HSE06 run on lanthanum diselenide (space group C2/m, #12), Sb replacing Se (next to 4 La and 1 Se), 1 of 16 replaced (remark: doubtful: it includes the strain energy of another functional's geometry) finished: substitution energy = 2.19 eV
PET-OMat-S+D3(BJ) (machine-learned potential) run on La₂GeI₂ (space group R3̄m, #166), P replacing Ge, 1 of 7 replaced finished: substitution energy = -1.81 eV
PBEsol run on tantalum iridium silicide TaIrSi (space group Pnma, #62), Nb replacing Ta, 1 of 8 replaced finished: substitution energy = -0.17 eV
r2SCAN run on V₂WFe intermetallic (space group Fm3̄m, #225), Ti replacing vanadium, 1 of 16 replaced finished: substitution energy = -0.10 eV
HSE06 run on Sc₂O₂ClBr, Te replacing Br in a sheet, 1 of 4 replaced finished: substitution energy = 2.77 eV
HSE06 run on Pb₄S₃Se (space group Pmmm, #47), Cl replacing Se, 1 of 4 replaced (remark: doubtful: it includes the strain energy of another functional's geometry) finished: substitution energy = 0.09 eV
r2SCAN+rVV10 run on CdAs2 (space group I4122), Cu substituting for As, 1 in 16 finished: substitution energy = 1.82 eV
PBEsol run on silver bismuth antimonide Ag₄BiSb (space group F4̄3m, #216), Si replacing Bi, 1 of 4 replaced (remark: doubtful) finished: substitution energy = 1.08 eV